Computed values

unsupported 5-cation-layer HfO<sub>2</sub> (101) slab cleaved from the tetragonal P42/nmc phase, H<sub>2</sub>O adsorbed on both surfaces at 3 per 45 Å² each, indexed to lattice parameters 3.6, 3.6 and 5.2 Å
functional: LDA on r²SCAN+rVV10 geometries
remark: the same calculation in r2SCAN+rVV10 missed its lab check; the bare film is only metastable; it may have no barrier to the lower form; only metastable
adsorption energy per H<sub>2</sub>O relative to the bare film (negative if favorable): -1.578 eV